Calculated properties

crystal, system, functional, remark, ¹⁷O NMR quadrupolar coupling parameter C_Q [MHz]
low-density a-InGaZnO4 model with ρ = 5.24 g·cm⁻³, "O atom (bonded to 2 Ga and 2 Zn at 1.82 to 2.20 Å), pristine, quenched model 8", HSE06 on r²SCAN geometries, such values missed their lab check; a learned potential made the glass, -2.91